| crystal | symmetry | functional | result |
|---|---|---|---|
| Cu3AgAl2 | C2/c | r2SCAN meta-GGA | worst-axis resistivity scaling figure of merit ρ_0 × λ 17.1 ×10⁻¹⁶ Ω m² |
| Ca2AgAl3 | P63/mmc | r2SCAN meta-GGA | density of states at the Fermi level 0.29 per eV per atom |
| BaAg2Te2 (barium silver telluride) | I4/mmm | r2SCAN+rVV10 | m_h* (ab plane) 1.2 mₑ; hole effective mass along the c axis 0.43 mₑ |
| ordered Hf2.5Zr0.5N2 | C2/m | r2SCAN meta-GGA | hyperbolic window width 0.00 eV; absorptive part ε_2 of the interband dielectric function averaged from 800 to 2500 nm 30 |
| Ba2MnO3 (barium manganese oxide) | C2/c | r2SCAN+U | stiffness coefficient c44 41.2 GPa; stiffness coefficient c55 42.4 GPa; stiffness coefficient c66 29.0 GPa; stiffness coefficient c15 -10.5 GPa; stiffness coefficient c25 -2.7 GPa; stiffness coefficient c35 2.9 GPa |
| NaCuMnTe3 (sodium copper manganese telluride) | P21/m | HSE06 hybrid DFT | calculated E_g 0.0 eV |
| YRhSn | P-62m | r2SCAN meta-GGA | unscreened Drude plasma frequency ħω_p 3.37 eV; minimum principal-axis bare plasma energy ħω_p,min 2.81 eV; lowest bulk plasmon energy 14.49 eV; total solar absorptance of an opaque surface 50 %; visible light transmittance of a 10 nm film 24 %; hyperbolic window width 0.00 eV |
| Ti2CuAl intermetallic | P4/mmm | r2SCAN meta-GGA | first-neighbor distance r(Ti–Cu) 2.70 angstrom; smallest aluminum–aluminum separation d_min 2.80 angstrom |